Calculated properties

r²SCAN+rVV10 run on amorphous hydrogenated silicon carbonitride (a-SiCN:H) containing 39 at.% hydrogen (Si36N22C28H54 model), reaction Si-N + H2S → Si-SH + H-N of one molecule with one Si-N bond, for one typical 1.73 Å bond joining the target Si (neighbors: 2 N, 2 C) to the leaving N (neighbors: 1 H, 2 Si, angles to this bond 121° and 123°) (remark: the glass is a bond-switching model; the attacked bond doesn't fully break) finished: ZPE(TS) − ZPE(free gas) − ZPE(empty glass) = 0.13 eV, ZPE correction to ΔE_rxn (relative to the separated gas molecule and glass) = 0.20 eV
r²SCAN+rVV10 run on TiN(111), with a full layer of O in the places of the next N, and H on one O in three, reaction O-H* + MoO2Cl2 → O-MoO2Cl* + HCl (first ligand exchange), 0.93 nm² surface cell finished: zero-point energy correction to the transition-state energy relative to the separated reactants = -0.10 eV, change in zero-point energy from the separated reactants to the separated products = -0.13 eV
r²SCAN+rVV10 run on otherwise clean GaN(11-20), reaction H2(g) + CH3* → H* + CH4(g) (exchange with a surface group; the molecule's H atom bonds to the surface group's C atom, and the rest of the molecule stays on the surface) at a surface Ga atom, a neighbouring N bears H, 1.14 nm² cell finished: zero-point energy correction to the transition-state energy relative to the separated reactants = 0.06 eV, change in zero-point energy from the separated reactants to the separated products = 0.16 eV
r²SCAN+rVV10 run on amorphous SiOₓ with x = 1.5 (modelled as Si44O66), reaction Si-Si + NH3 → Si-NH2 + H-Si of one molecule with one Si-Si bond, at one 2.42 Å bond picked for a low transition state, with the attacked Si bonded to 2 O and 2 Si, and the leaving Si to 2 O and 2 Si at angles of 101°, 105° and 125° to the bond (remark: the glass is a bond-switching model; the search may have missed a lower form) finished: ZPE(TS) − ZPE(free gas) − ZPE(empty glass) = 0.05 eV
r²SCAN+rVV10 run on phosphosilicate glass with one P to eight Si (modelled as Si32P4O74), reaction P-O + HF → P-F + H-O of one molecule with one P-O bond, at one 1.57 Å bond picked as typical, with the attacked P bonded to 4 O, and the leaving O to 1 P and 1 Si at an angle of 132° to the bond (remark: the glass is a bond-switching model; other bonds change too; the highest of 2 saddles; the H passes by way of another atom; a higher saddle may lie on the way) finished: ZPE(TS) − ZPE(free gas) − ZPE(empty glass) = 0.02 eV
r²SCAN+rVV10 run on silicon-rich hydrogenated amorphous silicon nitride (SiN:H) with 13% H (modelled as Si52N56H16), reaction Si-N + NH3 → Si-NH2 + H-N of one molecule with one Si-N bond, at one 1.71 Å bond picked as typical, with the attacked Si bonded to 1 H and 3 N, and the leaving N to 3 Si at angles of 115° and 118° to the bond (remark: the glass is a bond-switching model; the attacked bond doesn't fully break; includes a lasting rearrangement of the glass) finished: ZPE(TS) − ZPE(free gas) − ZPE(empty glass) = 0.04 eV
r²SCAN+rVV10 run on Cu2O(100) with 5.6 bridging OH per nm² (a model of copper's native oxide), reaction C5H7O2* + H2O → Hacac + OH* at a full inhibitor layer of acetylacetone (enol) (bound by Hacac + OH* → C5H7O2* + H2O; 2.8 per nm²), 1.43 nm² cell (remark: the saddle covers only part of the step; the top comes before the co-reactant splits) finished: zero-point energy correction to the transition-state energy relative to the separated reactants = 0.07 eV
r²SCAN+rVV10 run on hydroxylated m-ZrO2(-111) surface (4.5 bridging OH/nm²), reaction C6H11O* + H2 → C6H12O + H* at a full inhibitor layer of 3-hexyne (bound by hexyne + H* → C6H11*; 3.0 per nm²), 1.33 nm² supercell finished: zero-point energy correction to the transition-state energy relative to the separated reactants = 0.14 eV
r²SCAN+rVV10 run on amorphous phase of Al2SiO5, reaction Si-O + H2O → Si-OH + H-O of one molecule with one Si-O bond, site selected as typical, Si–O distance 1.6 Å, first shell of 4 O for the attacked Si and 2 Si for the leaving O, Si–O–Si = 137° (remark: a learned potential made the glass; other bonds change too; rough, as the saddle's unstable mode wasn't resolved; the attacked bond doesn't fully break; a higher saddle may lie on the way) finished: ZPE(TS) − ZPE(free gas) − ZPE(empty glass) = 0.12 eV
r²SCAN+rVV10 run on amorphous phase of Ta2O5, reaction Ta-O + H2 → Ta-H + H-O of one molecule with one Ta-O bond, site selected as typical, Ta–O distance 1.95 Å, first shell of 6 O for the attacked Ta and 2 Ta for the leaving O, Ta–O–Ta = 145° (remark: a learned potential made the glass; other bonds change too; reducing the cations instead may be far more favourable; the attacked bond doesn't fully break; a higher saddle may lie on the way; the search may have missed a lower form) finished: ZPE(TS) − ZPE(free gas) − ZPE(empty glass) = 0.14 eV
r²SCAN+rVV10 run on α-cristobalite SiO2(101) with 4.9 single silanols per nm², reaction O-Hf(C5H5)(NMe2)2* + O3 → O-Hf(NMe2)2(C5H5O3)* (oxidant's insertion; following O-H* + HfCp(NMe2)3 → O-Hf(C5H5)(NMe2)2* + HNMe2; the grafted Hf is bonded to one O of the surface), 1.63 nm² cell finished: zero-point energy correction to the transition-state energy relative to the separated reactants = 0.03 eV, zero-point energy correction to the reaction energy from the separated reactants to the product = 0.11 eV
r²SCAN+rVV10 run on amorphous Na2Si2O5, reaction Na-O + H2O → Na-OH + H-O of one molecule with one Na-O bond, at one 2.48 Å bond picked for a low transition state, with the attacked Na bonded to 4 O, and the leaving O to 1 Si and 3 Na at angles of 96°, 120° and 121° to the bond (remark: a learned potential made the glass; other bonds change too; leaves out any barrier to the bond's final parting; includes a lasting rearrangement of the glass) finished: ZPE(TS) − ZPE(free gas) − ZPE(empty glass) = 0.07 eV
r²SCAN+rVV10 run on 2×1 reconstruction of the clean Si(001) surface, reaction BH3(g) → BH2* + H* (dissociative adsorption; BH2 goes to the Sb atom and H to the Si atom) at the two atoms of one dimer (bare Si and bare Sb), 2.36 nm² surface cell finished: zero-point energy correction to the transition-state energy relative to the separated reactants = 0.02 eV
r²SCAN+rVV10 run on clean stepped Si(001)-2×1 with rebonded SB steps, reaction AsH2C(CH3)3(g) → AsHC(CH3)3* + H* (dissociative adsorption) at the two atoms of the upper terrace's last dimer (bare Si and bare Si), 4.73 nm² surface cell (remark: a bare dimer is flat rather than buckled in some state; the steps were kept buckled, though a level form with spins is lower in some methods) finished: zero-point energy correction to the transition-state energy relative to the separated reactants = -0.05 eV
r²SCAN+rVV10 run on a-Al2O3 with an OH site density of 7.2 sites/nm², reaction C2H5O* + H2 → C2H6O + H* at a full inhibitor layer of iodoethane (bound by EtI + H* → C2H5* + HI; 4.5 per nm²), 1.11 nm² supercell (remark: one patch of a glass that a learned potential made; the slab has a lower form) finished: zero-point energy correction to the transition-state energy relative to the separated reactants = 0.15 eV
r²SCAN+rVV10 run on amorphous As2Se3, reaction As-Se + H2O → As-OH + H-Se of one molecule with one As-Se bond, at one 2.5 Å bond picked as typical, with the attacked As bonded to 3 Se, and the leaving Se to 2 As at an angle of 88° to the bond (remark: a learned potential made the glass; the attacked bond doesn't fully break) finished: ZPE(TS) − ZPE(free gas) − ZPE(empty glass) = -0.07 eV, ZPE correction to ΔE_rxn (relative to the separated gas molecule and glass) = -0.02 eV
r²SCAN+rVV10 run on (0001) face of beta-Si3N4 carrying 6.0 NH2 and 6.0 NH groups per square nanometer, etch step (*N)ZrF3 + HF(g) → *NH + ZrF4(g) (HF breaking the last Zr-N back bond; once the site has reacted with 2 HF; Zr in place of the reacting Si atom; the site also has a dative bond to *NH2), 1.50 nm² surface cell finished: ZPE correction to the transition-state energy relative to the separated reactants = 0.03 eV, ZPE(separated products) − ZPE(separated reactants) = 0.05 eV
r²SCAN+rVV10 run on clean Si(001)-2×1 with a single Sn atom immediately beneath the site, reaction PH3(g) → PH2* + H* (dissociative adsorption) at the two atoms of one dimer (bare Si and bare Si), 2.36 nm² surface cell finished: zero-point energy correction to the transition-state energy relative to the separated reactants = 0.00 eV, zero-point energy correction to the reaction energy from the separated reactants to the product = 0.06 eV
r²SCAN+rVV10 run on glassy SiO_x at x = 1.75 (Si40O70 structural model), reaction Si-Si + HF → Si-F + H-Si of one molecule with one Si-Si bond, for a typical Si–Si bond of 2.38 Å, with 3 O and 1 Si neighbors on the attacked atom and 3 O and 1 Si on the leaving atom, whose other bonds make angles of 109°, 110° and 117° with this bond (remark: the glass is a bond-switching model; other bonds change too) finished: ZPE(TS) − ZPE(free gas) − ZPE(empty glass) = -0.04 eV
r²SCAN+rVV10 run on borophosphosilicate glass with three B and two P to 14 Si (modelled as Si28B6P4O75), reaction P-O + NH3 → P-NH2 + H-O of one molecule with one P-O bond, at one 1.56 Å bond picked for a low transition state, with the attacked P bonded to 4 O, and the leaving O to 1 B and 1 P at an angle of 110° to the bond (remark: the glass is a bond-switching model; other bonds change too; the highest of 2 saddles; includes a lasting rearrangement of the glass) finished: ZPE(TS) − ZPE(free gas) − ZPE(empty glass) = -0.02 eV
r²SCAN+rVV10 run on amorphous Si2N2O, reaction Si-O + H2O → Si-OH + H-O of one molecule with one Si-O bond, at one 1.64 Å bond picked as typical, with the attacked Si bonded to 1 O and 3 N, and the leaving O to 2 Si at an angle of 114° to the bond (remark: a learned potential made the glass; the attacked bond doesn't fully break) finished: ZPE(TS) − ZPE(free gas) − ZPE(empty glass) = 0.04 eV
r²SCAN+rVV10 run on amorphous phase of Ga2O3, reaction Ga-O + H2O → Ga-OH + H-O of one molecule with one Ga-O bond, a single typical 1.84 Å bond between the attacked Ga (bound to 5 O) and the leaving O (bound to 3 Ga, angles to the bond 99° and 129°) (remark: a learned potential made the glass; other bonds change too; the attacked bond doesn't fully break) finished: ZPE(TS) − ZPE(free gas) − ZPE(empty glass) = 0.00 eV, ZPE correction to ΔE_rxn (relative to the separated gas molecule and glass) = 0.12 eV
r²SCAN+rVV10 run on organosilicate glass (SiCOH) with one methyl group to each Si (modelled as Si22C22O33H66), reaction Si-O + HBr → Si-Br + H-O of one molecule with one Si-O bond, at one 1.63 Å bond picked as typical, with the attacked Si bonded to 3 O and 1 C, and the leaving O to 2 Si at an angle of 130° to the bond (remark: the glass is a bond-switching model; rough, as the saddle's unstable mode wasn't resolved) finished: ZPE(TS) − ZPE(free gas) − ZPE(empty glass) = 0.13 eV
r²SCAN+rVV10 run on Si32C16O48H32 supercell representing OSG (SiCOH) with one CH2 bridge per three oxygen bridges, reaction Si-O + H2O → Si-OH + H-O of one molecule with one Si-O bond, site selected as typical, Si–O distance 1.63 Å, first shell of 4 O for the attacked Si and 2 Si for the leaving O, Si–O–Si = 144° (remark: the glass is a bond-switching model; rough, as the saddle's unstable mode wasn't resolved) finished: ZPE(TS) − ZPE(free gas) − ZPE(empty glass) = 0.08 eV
r²SCAN+rVV10 run on porous organosilica glass (SiCOH) with Me/Si = 2/3 (simulation cell: Si27C18O45H54), reaction Si-O + HCl → Si-Cl + H-O of one molecule with one Si-O bond, attack on Si bonded to 3 O and 1 C, cleaving one 1.63 Å bond to O that bridges 2 Si at 144°, site chosen for low TS energy (remark: the glass is a bond-switching model; rough, as the saddle's unstable mode wasn't resolved) finished: ZPE(TS) − ZPE(free gas) − ZPE(empty glass) = 0.12 eV
r²SCAN+rVV10 run on a-HfO2 with an OH site density of 6.7 sites/nm², reaction O-H* + Ru(EtCp)2 → O-Ru(EtCp)* + EtCpH (Ru(EtCp)2 = bis(ethylcyclopentadienyl)ruthenium), 1.19 nm² supercell (remark: one patch of a glass that a learned potential made) finished: zero-point energy correction to the transition-state energy relative to the separated reactants = -0.01 eV
r²SCAN+rVV10 run on amorphous HfAl2O5, reaction Hf-O + H2O → Hf-OH + H-O of one molecule with one Hf-O bond, at one 2.07 Å bond picked for a low transition state, with the attacked Hf bonded to 7 O, and the leaving O to 2 Al and 1 Hf at angles of 103° and 104° to the bond (remark: a learned potential made the glass; other bonds change too; the attacked bond doesn't fully break; includes a lasting rearrangement of the glass) finished: ZPE(TS) − ZPE(free gas) − ZPE(empty glass) = 0.00 eV, ZPE correction to ΔE_rxn (relative to the separated gas molecule and glass) = 0.12 eV
r²SCAN+rVV10 run on amorphous SiO2 (OH/Si = 1/6, modeled as Si36O75H6), reaction Si-OH + H2O → Si-OH + H2O of one molecule with one Si-OH bond, reaction at Si in 4-fold O coordination, cleaving a representative 1.62 Å bond to O that links 1 H and 1 Si at an angle of 118° (remark: the glass is a bond-switching model; the highest of 2 saddles) finished: ZPE(TS) − ZPE(free gas) − ZPE(empty glass) = 0.04 eV
r²SCAN+rVV10 run on amorphous phase of Nb2O5, reaction Nb-O + H2O → Nb-OH + H-O of one molecule with one Nb-O bond, site selected as typical, Nb–O distance 1.91 Å, first shell of 5 O for the attacked Nb and 2 Nb for the leaving O, Nb–O–Nb = 151° (remark: a learned potential made the glass; other bonds change too; the attacked bond doesn't fully break) finished: ZPE(TS) − ZPE(free gas) − ZPE(empty glass) = 0.00 eV, ZPE correction to ΔE_rxn (relative to the separated gas molecule and glass) = 0.12 eV
r²SCAN+rVV10 run on hydrogenated amorphous silicon nitride (a-SiN:H, 20 at.% H, Si44N62H26 supercell), reaction Si-H + H2 → Si-H + H2 of one molecule with one Si-H bond, one representative bond, length 1.47 Å, reacting Si center with 1 H and 3 N neighbors, departing H with 1 Si (remark: the glass is a bond-switching model; other bonds change too) finished: ZPE(TS) − ZPE(free gas) − ZPE(empty glass) = 0.12 eV
r²SCAN+rVV10 run on carbon-doped oxide (SiCOH) with one CH3 for every three Si (amorphous Si30C10O55H30 model), reaction Si-O + HF → Si-F + H-O of one molecule with one Si-O bond, site selected as typical, Si–O distance 1.62 Å, first shell of 4 O for the attacked Si and 2 Si for the leaving O, Si–O–Si = 132° (remark: the glass is a bond-switching model; the highest of 2 saddles) finished: ZPE(TS) − ZPE(free gas) − ZPE(empty glass) = 0.02 eV
r²SCAN+rVV10 run on non-crystalline SiBCN with 8 atom % H (represented by Si28B24N54C8H10), reaction B-C + NH3 → B-NH2 + H-C of one molecule with one B-C bond, single representative site, B-C length 1.62 Å, attacked B coordination 2 N + 1 C, leaving C coordination 3 B + 1 Si, angles at C of 104, 113 and 133 deg to the bond (remark: the glass is a bond-switching model; this glass's gap and easiest reactions may be those of defects) finished: ZPE(TS) − ZPE(free gas) − ZPE(empty glass) = 0.00 eV, ZPE correction to ΔE_rxn (relative to the separated gas molecule and glass) = 0.12 eV